Calculated properties

Calculations on WMo₂ReS₈ [Cm] with GFN1-xTB (tight binding) (remark: doubtful: it relaxed to a cell whose proportions differ from the given one's by over 8%) yield a mean density of states in a window of roughly ±0.4 eV centred on E_F of 0.214 states/eV per atom.
With DFT-r2SCAN, we obtain for Al₆PAs₅ [Pm] (-3% biaxial strain parallel to (001)) a first-shell Al bond distance (max.) of 2.452 angstrom and a lattice strain perpendicular to the (001) planes of 1.540 %.
Calculations on Ga₂NAs [P3m1] with DFT-r2SCAN yield an enthalpy of formation of -0.20 eV atom⁻¹.
Calculations on Pb₂ZrTiO₆ [Pmm2] (+1% biaxial strain parallel to (001)) with DFT-HSE06 yield a computed E_g (direct) of 3.616 eV.
Calculations on RbAsF₆ [R3̄] (P = 12 GPa) with PBE+D3(BJ) yield a computed E_g (direct) of 5.337 eV.
Calculations on Al₂NP [P3m1] with PET-OMAD-S (machine-learned potential) yield an elastic constant C44 of 35.52 GPa, a Hill-averaged Poisson ratio of 0.319, an empirical Vickers hardness estimate of 6.932 GPa, a longitudinal wave speed c_L in a polycrystal of 7.935 km/s, an isotropic aggregate V_S of 4.091 km/s and an elastic Debye temperature θ_D of 553.3 K.
Calculations on A15 V₃Si [Pm3̄n] (-3% biaxial strain parallel to (111)) with PET-OMat-S (machine-learned potential) yield a ΔE vs. the undeformed cell of 25.90 meV atom⁻¹ and a direction-averaged in-plane stress σ_ip (positive for tension) of -11.32 GPa.
With MACE-MPA-0+D3(BJ) (machine-learned potential), we obtain for CuInBr₂I₂ [P2/m] (remark: without LO-TO splitting) a maximum zone-center phonon frequency (no LO-TO splitting) of 203 cm⁻¹.
Calculations on Ga₂Al₃SbAs₄ [I4̄m2] with GFN1-xTB (tight binding) (remark: without LO-TO splitting) yield a maximum zone-center phonon frequency (no LO-TO splitting) of 371 cm⁻¹.
Calculations on YSc2InN4 [Pmm2] (+2% biaxial strain in the (001) plane) with DFT-r2SCAN yield a computed E_g (direct) of 1.135 eV.
With DFT-PBE, we obtain for ordered Cd₀.₅Hg₀.₅O [P4/mmm] (+1.6% biaxial strain parallel to (001)) an a-axis length of 3.492 angstrom, a c-axis length of 4.731 angstrom, a density of 9.933 g/cm^3, an average nearest-neighbor distance of 2.365 angstrom, a smallest first-neighbour distance of oxygen of 2.365 angstrom and a first-shell O bond distance (max.) of 2.469 angstrom.
Calculations on AlBCTe [P3m1] with r2SCAN+rVV10 yield a volume of 15.2 A^3/atom.
With DFT-PBE, we obtain for fcc Ni (remark: doubtful: the average over energy may be far from the value at the Fermi level itself, and can even change the other way) a mean density of states in a window of roughly ±0.4 eV centred on E_F of 2.182 states/eV per atom.
With DFT-PBEsol, we obtain for ordered Cd₀.₅Zn₀.₅ [Fd3̄m] a volume of 18.1 A^3/atom.
Calculations on InGaSSe [Cm] with PBE+D3(BJ) yield an a-axis length of 11.03 angstrom, a cell parameter along the b axis of 3.878 angstrom, a c-axis length of 4.622 angstrom, a density of 5.290 g/cm^3, an average nearest-neighbor distance of 2.449 angstrom and an angle β between the conventional lattice vectors a and c of 110.1 deg.
With HSE06@PBE, we obtain for 2H-SnS₂ (+1.2% biaxial strain parallel to (0001)) a computed E_g (direct) of 2.253 eV. Measurements on unstrained SnS2 (CdI2 type (C6), P-3m1) find a smallest direct gap of 2.88 eV (direct transition, optical absorption).
With GFN1-xTB (tight binding), we obtain for MoSSe [P63mc] (remark: doubtful: it relaxed to a cell whose proportions differ from the given one's by over 8%) a relative energy E_rel (reference: P3m1 ordering) of 1.129 meV atom⁻¹.
Calculations on ZrPtS₄ [P2/m] (uniaxially strained by +2% along [001]) with PBE+D3(BJ) yield a ΔE vs. the undeformed cell of 2.000 meV atom⁻¹ and a uniaxial stress (tension positive) of 1.604 GPa.
With rev-vdW-DF2, we obtain for PtTe2 [P-3m1] (+2% biaxial strain in the (10-10) plane) (remark: without LO-TO splitting) a maximum zone-center phonon frequency (no LO-TO splitting) of 165 cm⁻¹.
With DFT-r2SCAN, we obtain for Ru₅Ni₂Pt [Pm] (P = 6 GPa) a mean density of states in a window of roughly ±0.2 eV centred on E_F of 1.231 states/eV per atom.
Calculations on ordered TiS₀.₅Se₁.₅ [P3m1] with PBE+D3(BJ) yield a lowest zone-center optical phonon frequency (negative if imaginary) of 22.71 cm⁻¹.
With rev-vdW-DF2, we obtain for Sn4S2SeTe [Pm] a directionally averaged hole effective mass (harmonic mean) of 0.604 m₀.
Calculations on RhNiAl₂ [P4/mmm] (P = 6 GPa) with DFT-r2SCAN yield a volume of 12.2 A^3/atom.
Calculations on Ba2Si3Ge [C222] with DFT-PBEsol yield a volume of 25.5 A^3/atom.